An O atom (in C3NiO3; bonded to C; one of 3 alike) of the adsorbed product of the step Ni(CO)4 → Ni(CO)3* + CO on hydroxylated monoclinic HfO2(-111), with 2.3 terminal OH and 2.3 bridging OH per nm² (coverage 0.76 per nm²) was studied in r²SCAN ΔSCF on r²SCAN+rVV10 geometries (remark: not checked against measurements; the product may have lower forms; less sure, as electrons probably drifted into a level that the hole pulls down), where its core-level O 1s binding-energy shift (relative to O bonded to C in gaseous Ni(CO)4) equals -1.61 eV and its final-state (screening) part of the O 1s shift (relative to O bonded to C in gaseous Ni(CO)4) equals -1.19 eV.
An O atom (of a hydroxyl; neighbours Ga at 1.87 Å (which has 4 O), Ga at 1.98 Å (5 O); H at 0.983 Å; 0.98 Å from the defect) at interstitial H (charge +1; as a hydroxyl; nearest metals Ga at 2.4 Å, Ga at 2.5 Å, Ga at 2.8 Å, Ga at 3.0 Å and Ga at 3.1 Å) in amorphous Ga$_2$O$_3$ was studied in LAK ΔSCF on r²SCAN geometries (remark: a learned potential made the glass; includes a lasting rearrangement of the glass; without the cell's charged background, about 0.2 eV higher per unit of positive charge), where its core-level O 1s binding-energy shift (relative to its element's mean in the defect-free film) equals 1.25 eV.